Simulation summary

Calculations on an O vacancy with added H near the interface of amorphous Al2O3 on amorphous InGa3Zn2O8 (4.9 Å into the amorphous InGa3Zn2O8 from interface 1) with DFT (r2SCAN) (remark: one site in one model; a lower structure may be missing; the passivant doesn't stay bonded at the defect; includes a wider rearrangement of the stack; its depth differs with its charge; not checked against measurements) yield a binding energy (positive if bound) relative to interstitial H 5.5 Å into the amorphous InGa3Zn2O8 (Fermi level at the VBM of amorphous InGa3Zn2O8) of 0.00 eV, a binding energy (positive if bound) relative to interstitial H 5.5 Å into the amorphous InGa3Zn2O8 (Fermi level at mid-gap of amorphous InGa3Zn2O8) of 0.00 eV and a binding energy (positive if bound) relative to interstitial H 5.5 Å into the amorphous InGa3Zn2O8 (Fermi level at the CBM of amorphous InGa3Zn2O8) of 0.00 eV.